DFT results

A (1 0 0)-oriented surface of KNa2P in Pmmn, orthorhombic (9.8 Å slab) was studied in GW (G0W0@r2SCAN), where its computed minimum vertical band gap equals 1.335 eV.

Within HSE03, a (0 1 0)-oriented surface of wolframite InNbO4 (17.4 Å slab) is found to have a computed minimum vertical band gap of 4.648 eV.

Within HISS, ThZrTiO6 in Cm, monoclinic is found to have a computed minimum vertical band gap of 5.910 eV.

A 2D slab of WMoSe2Te2 in Cm, monoclinic (number of layers: 1) was studied in DFT (LDA), where its computed minimum vertical band gap equals 1.209 eV.